ωB97M-V/SMD//B3LYP-D4 run on aqueous-phase hydrolysis of the Si-O linkage by water in the Si(OH)2F-OSiH3 cluster representing SiO2, no further explicit waters, etchant at 1 mol/L, associative path (remark: this method missed its lab check) finished: Gibbs energy barrier at 25 °C (largest rise from the reactants or any minimum reached first) = 125.7 kJ/mol, log10 of the Eyring rate per bond in s⁻¹ (25 °C, in pure water) = -9.2
rev-vdW-DF2 run on the reaction AlH3(N(CH3)3)* → AlH3* + N(CH3)3* on Mo(110) precovered with 2.3 acac per nm², 1.75 nm² cell, acac: acetylacetonate (remark: this method missed its lab check on clean surfaces' barriers; the layer has a lower arrangement that the search missed; only an estimate, as no saddle converged) finished: energy of the transition state relative to the gas-phase reactant = -1.56 eV
r2SCAN+rVV10 run on Ga-doped rocksalt ZnO with Ga on 8.33% of cation sites and charge-compensating cation vacancies on 4.17%, unstressed, disorder represented by a single Zn42Ga4O48 quasirandom cell finished: effective coordination number of Zn = 5.9, mean bond length of Zn = 2.121 Å, effective coordination number of Ga = 5.9, mean bond length of Ga = 2.002 Å, effective coordination number of O = 5.6, mean bond length of O = 2.107 Å
LAK on r2SCAN geometries run on amorphous In-Ga-Zn oxide (In:Ga:Zn = 5:1:6), O atom (bonded to 3 In and 1 Ga; 2.86 Å from the defect) at an O vacancy holding two H (charge 0; as one H on metal and a hydroxyl; the missing O was bonded to 2 In and 1 Ga; nearest metals Ga at 1.9 Å, In at 2.3 Å, In at 2.5 Å, Zn at 3.2 Å and Zn at 3.8 Å) (remark: such values missed their lab check; a learned potential made the glass; it may ionize in a larger cell) finished: quadrupole coupling C_Q of ¹⁷O = -3.38 MHz
HISS run on anatase TiO2 (I41/amd), Mg on Ti's site, net spin 2 μB at charge +2 and 1 μB at charge +1 (remark: the same atoms are lower as another defect; from an extrapolated curve; such values missed their lab check) finished: relaxation energy (charge +2, from the geometry of charge +1) = 1.50 eV, Huang Rhys factor (charge +2, from the geometry of charge +1) = 31
CCSD(T)//ωB97X-D3(BJ) run on the gas-phase protolysis Rh(CH2CHCH2)(CO)2 + HBr → RhBr(CO)2 + CH3CHCH2 (remark: the same calculation in ωB97M-V missed its lab check on transition metals' reaction enthalpies) finished: reaction enthalpy at 298 K = 18.6 kJ/mol
DLPNO-CCSD(T)/CBS//B3LYP-D4 plus ωB97M-V/SMD solvation run on H3O⁺-promoted hydrolysis of the Si–N bond of the Si3N4 model cluster Si(NH2)3-NH2 in water, 2 extra explicit H2O, [etchant] = 1 M, associative pathway (remark: this method missed its lab check) finished: Gibbs energy of the product complex relative to the separated reactants (25 °C) = -155.4 kJ/mol
RPBE//rev-vdW-DF2 run on Si3H8(ads) → SiH3SiH2SiH2(ads) + H(ads) on NiSi2(111) (Si termination, Cl precoverage 8.7 nm⁻²), lateral cell area: 1.15 nm² (remark: not checked against measurements; the surface itself rearranges; the layer rearranges into a higher form than its reference, and a lower one may exist) finished: reaction energy (each species adsorbed separately) = 1.72 eV
r2SCAN on HSE06 geometries run on diamond-cubic Ge (Fd-3m), Co on Ge's site, at the measured lattice, charge -1, spin 1, about C3v symmetry, nucleus: Ge with 1 Co at 2.39 Å and 3 Ge at 2.44 to 2.46 Å, 2.39 Å from the atom with the most spin (remark: sensitive to the k-mesh) finished: net spin on the atom (in its Voronoi cell) = -0.083 electrons
DD-PBE0 on HSE06 geometries run on baddeleyite (zirconium oxide), Nb replacing Zr next to Si replacing Zr, charge -1, spin 1, about C1 symmetry, nucleus: Nb with 7 O at 2.15 to 2.30 Å, part of the defect and with the most spin (remark: not checked against measurements) finished: quadrupole coupling eQVzz/h of ⁹³Nb = -28.7 MHz
RPBE run on W at the coincidence interface of Cu(111) with Ti-terminated TiN(111), one solute atom per 0.66 nm², matched at 4:3 surface cells, rotated by 30°, TiN strained by -2.4% and -2.4% (remark: not checked against measurements; an idealized interface, with no sites tried inside the TiN) finished: segregation energy from a substitutional site in bulk Cu (negative if bound) (most stable site) = -0.87 eV
HSE06 ΔSCF on r2SCAN+rVV10 geometries run on clean monoclinic HfO2(-111) slab, F atom (in F5W; bonded to W, and to Hf of the surface; F-W 2.13 Å, F-surface Hf 2.17 Å) of the adsorbed product of the step WF6 → WF5* + F*, surface concentration Γ = 0.76 nm⁻² (remark: not checked against measurements; the product may have lower forms) finished: core-level F 1s binding-energy shift (relative to F bonded to W in gaseous WF6) = -3.09 eV
binary-encounter-Bethe (BEB) theory on G0W0 levels//ωB97X-D3(BJ) run on gaseous (SiMeCl2)2, name: 1,1,2,2-tetrachloro-1,2-dimethyldisilane (remark: this method missed its lab check) finished: peak total electron-impact ionization cross section = 25.8 Å²
PBEsol on r2SCAN geometries run on niobium(IV) carbide (Fm-3m), Be diffusion via vacancies, substitutional on the Nb site, paired with V_Nb (remark: the same calculation in r2SCAN missed its lab check; the ideal crystal is unstable in this method) finished: activation energy of diffusion at a fixed vacancy concentration = 3.22 eV
LAK on r2SCAN geometries run on InAlP2 (space group P-4m2) in which Be replaces 3.12% of the Al atoms (3.4×10²⁰ cm⁻³), long-range-ordered alloy, regularly spaced neutral dopants, constrained to the pristine r2SCAN cell, no SO coupling (remark: the same calculation in HSE06 missed its lab check) finished: calculated change in the band gap on doping (between the host-like band edges) = -0.018 eV
DFT (PBEsol) run on tungsten disilicide, step running along the [1-11] direction on the (110) facet, C11b type, unreconstructed surface, single-layer step (remark: not checked against measurements; not resolved from the numerical error) finished: step-step repulsion coefficient A (in an energy per length of A/w² for terraces of width w) = -94 meV Å